Simulation summary

low quartz (SiO2), S at the O position, charge 0, C1 symmetry, atom: the defect's S, with 2 Si as neighbours by r2SCAN -> Si–S–Si valence angle 113 degrees